1. (210) surface of antipolar orthorhombic (Pbca) ZrO2, long axis a, with water at a chemical potential of -1.5 eV from a free molecule's energy at 0 K, lowest termination found: r2SCAN+rVV10 (remark: not checked against measurements) surface energy 1.87 J/m², water coverage 0 H2O per nm²
2. surface of polar Pca21 HfO₂ cut parallel to the (111) plane, polar axis c, bare, lowest termination found, mean of both sides, with O²⁻ added on the polarization's positive face and O²⁻ taken off on its negative one: r2SCAN+rVV10 (remark: not checked against measurements) surface energy 1.69 J/m²